SevenNet-l3i5 (machine-learned potential) predicts that tetragonal Ba₂TiNbO₆ (P4/mmm) has a C44 of 82.85 GPa, a polycrystalline Poisson's ratio ν (Hill average) of 0.269, a longitudinal wave velocity of the polycrystalline aggregate of 6.615 km/s, a shear sound speed (polycrystalline) of 3.718 km/s and a ΘD (elastic) of 513.8 K.
PET-OMat-S (machine-learned potential) predicts that trigonal TaCrMo₄N₆ (P3m1) has a C44 of 254.9 GPa, a polycrystalline Poisson's ratio ν (Hill average) of 0.248, a longitudinal wave velocity of the polycrystalline aggregate of 7.670 km/s, a shear sound speed (polycrystalline) of 4.441 km/s and a ΘD (elastic) of 682.0 K.
LAK gives tetragonal NbBi (I4₁md) (remark: doubtful) a C44 of 20.17 GPa and a polycrystalline Poisson's ratio ν (Hill average) of 0.340.
BLYP predicts that cubic LiAg₂Sn (Fm3̄m) (using the LiPd₂Sn cell parameters) has a C44 of 42.67 GPa and a polycrystalline Poisson's ratio ν (Hill average) of 0.407.
PBE predicts that rhombohedral TlScTe₂ (R3̄m) has a C44 of 24.73 GPa, a polycrystalline Poisson's ratio ν (Hill average) of 0.247, a longitudinal wave velocity of the polycrystalline aggregate of 3.027 km/s, a shear sound speed (polycrystalline) of 1.754 km/s and a ΘD (elastic) of 182.3 K.
PBEsol predicts that Co3Fe (Pm-3m) (on the lattice of Pt3Fe) has a C44 of 39.52 GPa, a highest spin magnetic moment among all atomic sites of 2.901 μ_B, a polycrystalline Poisson's ratio ν (Hill average) of 0.170, a longitudinal wave velocity of the polycrystalline aggregate of 3.240 km/s, a shear sound speed (polycrystalline) of 2.044 km/s and a ΘD (elastic) of 275.7 K.
EAM (force field) gives trigonal W₃MoFe₈ (P3m1) a C44 of 86.04 GPa.
SevenNet-l3i5 (machine-learned potential) predicts that tetragonal Pb₂SnTiO₆ (P4/mmm) has a C44 of 81.38 GPa.
PET-OMat-S (machine-learned potential) predicts that tetragonal CoPdNi₂ (I4̄m2) has a C44 of 106.8 GPa, a polycrystalline Poisson's ratio ν (Hill average) of 0.298, a longitudinal wave velocity of the polycrystalline aggregate of 5.346 km/s, a shear sound speed (polycrystalline) of 2.869 km/s and a ΘD (elastic) of 416.5 K.
MACE-MPA-0 (machine-learned potential) predicts that rhombohedral CaZnO₂ (R3m) has a C44 of 12.30 GPa, a polycrystalline Poisson's ratio ν (Hill average) of 0.390, a longitudinal wave velocity of the polycrystalline aggregate of 5.569 km/s, a shear sound speed (polycrystalline) of 2.368 km/s and a ΘD (elastic) of 321.7 K.
MACE-MPA-0 (machine-learned potential) predicts that cristobalite-type BPO4 (I-4) has a C44 of 62.95 GPa, a polycrystalline Poisson's ratio ν (Hill average) of 0.102, a longitudinal wave velocity of the polycrystalline aggregate of 7.207 km/s, a shear sound speed (polycrystalline) of 4.800 km/s and a ΘD (elastic) of 701.0 K.
SevenNet-l3i5 (machine-learned potential) gives MgHgSnGeO6 (R3) a C44 of 31.44 GPa, a polycrystalline Poisson's ratio ν (Hill average) of 0.323, a longitudinal wave velocity of the polycrystalline aggregate of 5.229 km/s, a shear sound speed (polycrystalline) of 2.676 km/s and a ΘD (elastic) of 390.8 K.